DFT results

| compound | space group | case | method | result |
|---|---|---|---|---|
| BaNi₂Sn₂ | P2₁/m | - | DFT (PBE) | net magnetization 0.00 μB per atom |
| Mg3STe2 | P-3m1 | - | optB88-vdW | hole effective mass mh* harmonically averaged over directions 0.345 m₀ |
| TlAuNP | R3m | at 3 GPa | SevenNet-l3i5 (machine-learned potential) | volume per atom 18.8 Å3/atom |
| Mg₃PAs | Cmme | - | DFT (PBEsol) | hole effective mass mh* harmonically averaged over directions 0.466 m₀ |